Simulation summary

monoclinic Ga<sub>2</sub>O<sub>3</sub>, (V<sub>O</sub>–V<sub>O</sub>) defect complex, charge +1, spin 1/2, on the O site with 3 Ga at a mean 1.91 Å and the O site with 3 Ga at a mean 1.87 Å, about C1 symmetry / r²SCAN on HSE06 geometries (remark: this charge is never the stable one) / net unpaired spin on all gallium atoms combined 0.67 electrons / net unpaired spin on all oxygen atoms combined 0.33 electrons
GaN, Mo<sub>i</sub> center, charge +3, spin 3/2, about Cs symmetry / hybrid DFT (HSE06) / net unpaired spin on all gallium atoms combined 0.18 electrons / net unpaired spin on all molybdenum atoms combined 2.12 electrons / net unpaired spin on all nitrogen atoms combined 0.70 electrons